Computed values

r²SCAN predicts that the (11-20) surface of CoGa in R-3 has an E$_{surf}$ of 1.74 J m⁻². r²SCAN predicts that the CoTiN$_2$(111) surface in I$\bar{4}$2d, No. 122 (remark: may be polar) has an E$_{surf}$ of 1.90 J m⁻². PBEsol predicts that the LiPtAl$_2$(110) surface in Fm$\bar{3}$m, No. 225 has an E$_{surf}$ of 1.35 J m⁻². r²SCAN predicts that the (211) surface of Ti4Nb3Al in Im-3m has an E$_{surf}$ of 2.21 J m⁻².